{"compound": "single Ru adatom on Cu(111) with Bi in a quarter of its top layer", "method": "transition-state theory on r2SCAN+rVV10", "remark": "not checked against measurements; the adatom is metastable, as it's lower once it enters or rearranges the surface; functionals disagree on its spin; the added element's arrangement is assumed", "rate per path of hopping in the easiest direction (25 °C) [s⁻¹]": 63, "rate per path of hopping in the easiest direction (100 °C) [s⁻¹]": 8500, "rate per path of hopping in the easiest direction (250 °C) [s⁻¹]": 2.3e+06, "rate per path of hopping in the easiest direction (400 °C) [s⁻¹]": 5.1e+07}
{"compound": "single Mo adatom on 1 ML pseudomorphic Ta/W(110)", "method": "transition-state theory on PBEsol with r2SCAN+rVV10's prefactor", "remark": "not checked against measurements; the added element's arrangement is assumed", "rate per path of hopping in the easiest direction (25 °C) [s⁻¹]": 4000, "rate per path of hopping in the easiest direction (100 °C) [s⁻¹]": 230000, "rate per path of hopping in the easiest direction (250 °C) [s⁻¹]": 2.3e+07, "rate per path of hopping in the easiest direction (400 °C) [s⁻¹]": 2.9e+08}
{"compound": "a single Rh adatom on two layers of pseudomorphic Rh on Ru(0001)", "method": "transition-state theory on RPBE with PBEsol's prefactor", "remark": "not checked against measurements; the program warned about an electronic state; functionals disagree on its spin; the added element's arrangement is assumed", "rate per path of hopping in the easiest direction (25 °C) [s⁻¹]": 1.6e+08, "rate per path of hopping in the easiest direction (100 °C) [s⁻¹]": 1.1e+09, "rate per path of hopping in the easiest direction (250 °C) [s⁻¹]": 1.1e+10, "rate per path of hopping in the easiest direction (400 °C) [s⁻¹]": 3.7e+10}